r2SCAN predicts that the neutral point defect $\mathrm{Vac_{Sn}}$ in Rb$_{6}$PtSn (Amm2) (Sn-rich growth conditions) (remark: Another defect let the crystal relax to a form that is 6 meV per atom lower, so the crystal may be unstable, though in a metal so small a gain may come from the sampling of k-points) has a formation energy without structural relaxation of 1.85 eV. r²SCAN with HSE06 band edges predicts that the point defect $\mathrm{Vac_{O}}$ in Y$_{4}$Hf$_{3}$O$_{12}$ (P-1) (site multiplicity 2, Wyckoff letter i, coordinates 0.33, 0.42, 0.53) (remark: further charges may be stable) has a transition level ε(2+/+) measured from the VBM of 3.83 eV, a transition level ε(2+/+) measured down from the CBM of 2.29 eV, a transition level ε(+/0) measured from the VBM of 4.23 eV and a donor ionization energy (+/0) of 1.89 eV. r2SCAN gives a self-trapped electron polaron in Er$_{3}$CuSnS$_{7}$ (P6$_{3}$) a trapping energy of 0.24 eV, an energy level below the conduction band minimum of 0.80 eV and a distortion energy E$_{dist}$ of 0.56 eV. r²SCAN with HSE06 band edges predicts that interstitial H in AgCu3O2 (R-3m) (in the growth that favours it most) has a formation energy for E$_{F}$ in the middle of the band gap of 1.33 eV. r2SCAN predicts that a (21-34) slab of La$_{6}$SbO$_{12}$ (R-3) (top layer 2 O, then La$_{6}$SbO$_{8}$) has an E$_{surf}$ of 0.88 J/m2. r2SCAN predicts that $\mathrm{La_{Zr}}$-$\mathrm{N_{O}}$ in monoclinic zirconium(IV) oxide has a transition level ε(3+/+) measured from the VBM of 0.83 eV, a transition level ε(+/0) measured from the VBM of 1.41 eV and a transition level ε(0/2-) measured from the VBM of 1.51 eV. HSE06 gives $\mathrm{Nb_{Hf}}$-$\mathrm{Zr_{Hf}}$ in monoclinic hafnium(IV) oxide a total magnetic moment in charge state +1 of 0 Bohr magnetons, a total magnetic moment in charge state 0 of 1 Bohr magnetons and a total magnetic moment in charge state -1 of 2 Bohr magnetons. r2SCAN gives a random mixed crystal of Hf$_{x}$V$_{1-x}$O$_{2}$ (x = 0.75) (P2$_{1}$/c) a heat of mixing of 35.1 meV per atom, a regular solution parameter Ω of 0.562 eV per shared site, a net spin magnetic moment per atom of 0.08 μ_B/atom, a ρ$_{calc}$ of 8.84 g cm⁻³ and a relative volume deviation from Vegard's law of 2.6 %. r2SCAN gives the neutral point defect $\mathrm{Vac_{S}}$ in Sc$_{2}$Se$_{2}$S (C2/m) (S-rich growth conditions) a formation energy without structural relaxation of 4.49 eV and a net moment change of 0.0 Bohr magnetons. r²SCAN+rVV10 gives a (001) slab of calcium borohydride diammoniate (Pbcn) (top layer H, then H and N, from the bulk band edges) an electron affinity of 0.17 eV. r²SCAN+rVV10 with HSE06 band edges gives the point defect $\mathrm{H_{i}}$ in ordered Mg$_{0.75}$Cd$_{0.25}$Te (P-43m) (in the growth limit that most favours this defect) a formation energy for E$_{F}$ in the middle of the band gap of 2.03 eV. r2SCAN predicts that a (031) slab of tricobalt carbide (Pnma) (top layer C, then 2 Co) has a WF of 5.06 eV.